Simulation summary

## trigonal PtTiSSe₃ (space group P3m1)
r2SCAN+rVV10 results
lowest zone-centre optic mode frequency (negative when imaginary): 29.44 cm-1

## trigonal ordered Cd₀.₇₅Hg₀.₂₅Se₀.₇₅Te₀.₂₅ (space group P3m1)
GGA-PBEsol results
remark: without LO-TO splitting
highest phonon wavenumber at q = 0 (without LO–TO splitting): 186 cm-1

## CaMnSi2O6 (space group R-3), -3% uniaxial strain along [11-20], other dimensions held
HSE results
remark: without LO-TO splitting
highest phonon wavenumber at q = 0 (without LO–TO splitting): 1113 cm-1

## LiO8 (space group C2), -0.8% biaxial strain in the (001) plane
r²SCAN results
unit-cell edge length a: 7.661 Å
b-axis lattice constant: 5.964 Å
lattice constant c: 4.976 Å
calculated density: 2.488 g/cc
εzz (z normal to the (001) plane): 0.200 %